Simulation summary

GaN(0001) surface with 3/4 ML NH2 and 1/4 ML NH3 atop the surface Ga atoms, etch step *Ga + *NH2 + HF(g) + H2O(g) → *Ga-F + H2O(g) + NH3(g) (HF turning NH2 into NH3, with H2O as the proton's relay), surface unit cell of 1.05 nm²; rev-vdW-DF2//r²SCAN+rVV10 (remark: not checked against measurements; the polar slab has an unscreened field); total co-adsorption energy of the two molecules in the initial state, negative for binding -0.95 eV; overall reaction energy, separated reactants to separated products -1.25 eV; reaction energy before product desorption, relative to the separated reactants 0.02 eV
HCOOH* → CHOH* + O* on Ru(10-15) at a TMM precoverage of 2.2 nm⁻², 1.35 nm² cell, tmm: trimethylenemethane; optB88-vdW//rev-vdW-DF2 (remark: the same calculation in rev-vdW-DF2 missed its lab check on clean surfaces' barriers; the layer rearranges into a lower form than its reference; the layer has a lower arrangement that the search missed; counts from the reactant's rearranged layer; the search may have missed a lower arrangement of the layer); reverse barrier height, Eb,rev, from products at infinite separation on the surface 1.41 eV
aqueous cleavage of the Si-O bond of Si(CH3)2-O in the ring Si(CH3)2O(SiH2O) (a cluster model of a low-k organosilicate) by water (helped by H3PO4), with 3 extra explicit water molecules and 1 M etchant, via an associative route; r²SCAN-D4/SMD//B3LYP-D4 (remark: this method missed its lab check; the change with temperature is unreliable); log10 of the per-bond transition state theory rate in s⁻¹ at 80 °C in 1 M etchant 5.2; log10 of the per-bond transition state theory rate in s⁻¹ at 160 °C in 1 M etchant 4.8
amorphous InGaZnO4 generated with a cooling rate of 3 K/ps, In atom (with a share of the trapped electrons; neighbours O at 2.14, 2.20, 2.21, 2.24 and 2.65 Å; nearest metal In at 2.67 Å; 5.9 Å from the defect) at interstitial H (charge -1; as a hydroxyl; nearest metals Ga at 2.4 Å, Zn at 2.4 Å, In at 2.5 Å, In at 2.8 Å and Ga at 3.3 Å); HSE06 ΔSCF on r²SCAN geometries (remark: not checked against measurements; a learned potential made the glass; it may ionize in a larger cell; metals trap two of the electrons, and in HSE06 such forms are almost never as stable as charge +1; includes a lasting rearrangement of the glass; without the cell's charged background, about 0.2 eV higher per unit of positive charge); XPS chemical shift ΔEb of the In 3d level relative to its mean in the defect-free film -0.88 eV
SiH4* dissociation to SiH3* + H* on the (111) face of Si-terminated CoSi2 carrying 1.8 PF3 per nm², 1.12 nm² surface supercell; optB88-vdW//rev-vdW-DF2 (remark: not checked against measurements); reaction energy with each species adsorbed separately -0.66 eV
a-SiO2 slab with a surface OH concentration of 4.1 per nm², reaction O-H* + Si2Cl6 → O-SiCl3* + SiHCl3 (first ligand exchange; SiCl3 = trichlorosilyl), 1.45 nm² surface cell; RPBE//r²SCAN+rVV10 (remark: not checked against measurements; one patch of a glass that a learned potential made); binding energy of the reactant to the surface (negative if bound) 0.48 eV; overall reaction energy ΔE (isolated reactants → isolated products) -0.99 eV; E_rxn at the preferred site among those considered (non-interacting reactants to non-interacting products) -0.92 eV; ΔE (separated reactants → adsorbed products, before desorption) -0.61 eV; E_des of the gas-phase product -0.38 eV
polar o-phase (Pca21) HfO2 (111) film with 6 layers of metal ions and vacuum on both sides, polar axis c, with 1 × (OH⁻ added on the positive face and H⁺ added on the negative face), doped with 1 Si for Hf per 45 Å² cell, dopants in the outermost cation layer at the polarization's negative face; PBEsol on r²SCAN+rVV10 geometries (remark: the same calculation in r2SCAN+rVV10 missed its lab check; includes a lasting rearrangement of the host); E_seg (vs. middle of the slab, negative = favorable) -1.229 eV per Si
amorphous In-Ga-Zn-O (In:Ga:Zn = 3:2:1), O atom (bonded to 4 In; 3.00 Å from the defect) at interstitial H (charge +1; as a hydroxyl; nearest metals In at 2.6 Å, In at 2.6 Å, Ga at 2.6 Å, Ga at 2.7 Å and In at 3.0 Å); HSE06 on r²SCAN geometries (remark: such values missed their lab check; a learned potential made the glass); ¹⁷O NMR quadrupolar coupling parameter C_Q 1.21 MHz
YAG (Al5Y3O12), point defect Ca_Y; DD-RSH-CAM (remark: a lower state may be missing; a charge may not be stable; this method missed its lab check on levels); ZPL position for electron capture by a center of charge 0 6.02 eV; reorganization energy for electron capture by the q = 0 defect 1.56 eV; ⟨ħω⟩ (e⁻ capture, initial q = 0) 67 meV; lower limit on the Huang–Rhys factor for electron capture by a center of charge 0 23.1; classical energy barrier to non-radiative electron capture by the defect in charge state 0 3.18 eV; emission peak energy for radiative electron capture in charge state 0 4.46 eV
amorphous In-Ga-Zn oxide (In:Ga:Zn = 1:4:1), O atom (bonded to 1 In, 2 Ga and 1 Zn; 3.23 Å from the defect) at interstitial H (charge -1; as a hydroxyl; nearest metals Ga at 2.4 Å, In at 2.7 Å, Ga at 3.0 Å, Ga at 3.3 Å and Ga at 3.4 Å); HSE06 on r²SCAN geometries (remark: such values missed their lab check; a learned potential made the glass; metals trap two of the electrons, and in HSE06 such forms are almost never as stable as charge +1; includes a lasting rearrangement of the glass); ¹⁷O NMR quadrupolar coupling parameter C_Q -1.62 MHz
monolayer of PtS2 atop a polar Al2Te3 monolayer isostructural with α-In2Se3, switching-induced change, dipole away from PtS2 to toward PtS2, 2×2/√3×√3R30° cell, polar layer strained; HSE06-D3(BJ) on r²SCAN+rVV10 geometries (remark: not checked against measurements); ΔE 1.01 meV/Å^2; change in the electrostatic potential jump across the slab (upper minus lower vacuum) 2.854 V
otherwise H-covered diamond(110) surface, reaction SiH3* → SiH2* + H* (decomposition of an adsorbed fragment; the group's H moves to a surface C atom that is bonded to its site) at two bonded surface atoms (C-SiH3 and bare C), 1.07 nm² surface cell; transition-state theory on HSE06-D3(BJ)//r²SCAN+rVV10 with a ωB97M-V cluster correction (remark: r2SCAN+rVV10 missed its lab check on barriers; the reference surface relaxed to a lower form); log10 of the first-order rate constant for barrier crossing in 1/s at 700 °C 7.5; log10 of the first-order rate constant for barrier crossing in 1/s at 900 °C 8.5; log10 of the first-order rate constant for barrier crossing in 1/s at 1100 °C 9.1
polar o-phase (Pca21) ZrO2 (010) film with 6 layers of metal ions and vacuum on both sides, polar axis c, 2×1 cell, bare, 1 Ge for Zr per 54 Å² cell, dopants in the outermost cation layer; r²SCAN+rVV10 (remark: not checked against measurements); energy to incorporate germanium from rutile-structured GeO2 while expelling monoclinic ZrO2 -0.188 eV per Ge; change in vacuum-level offset upon doping (face nearer the dopants minus far face) -0.19 eV
amorphous In-Ga-Zn-O (In:Ga:Zn = 1:3:2), O atom (neighbours Ga at 1.86 Å (which has 4 O), Ga at 2.04 Å (5 O), Zn at 2.14 Å (5 O), In at 2.41 Å (6 O); 2.33 Å from the defect) at an O vacancy (charge +2; the missing O was bonded to 2 Ga and 1 Zn; nearest metals Ga at 2.0 Å, Zn at 2.2 Å, Ga at 2.2 Å, Ga at 2.9 Å and Ga at 2.9 Å); LAK ΔSCF on r²SCAN geometries (remark: not checked against measurements; a learned potential made the glass; without the cell's charged background, about 0.2 eV higher per unit of positive charge); XPS chemical shift ΔEb of the O 1s level relative to its mean in the defect-free film 0.52 eV
amorphous Ga-Zn oxide (Ga:Zn = 1:2), Zn atom (bonded to 4 O; 3.88 Å from the defect) at interstitial H (charge -1; as H on metal; nearest metals Zn at 1.6 Å, Zn at 1.7 Å, Ga at 2.5 Å, Zn at 2.9 Å and Zn at 2.9 Å); HSE06 on r²SCAN geometries (remark: such values missed their lab check; a learned potential made the glass; usually not the lowest form at this charge; includes a lasting rearrangement of the glass); ⁶⁷Zn quadrupolar coupling constant C_Q -22.0 MHz
aqueous reaction H14F2Si10 (SMILES F[Si]1(F)[SiH]2[SiH2][SiH]3[SiH2][SiH]([SiH2]2)[SiH2][SiH]1[SiH2]3) + S(O)2(OH)(OOH) → H14F2OSi10 (SMILES F[Si]1(F)O[SiH]2[SiH2][SiH]3[SiH2][SiH]([SiH2]2)[SiH2][SiH]1[SiH2]3) + H2SO4, pure water as a continuum only, non-dissociated solutes at 1 mol/L; PBE0-D3(BJ)/SMD//B3LYP-D4 (remark: checked against only a few measurements); Gibbs free energy of reaction at 25 °C -515.6 kJ mol⁻¹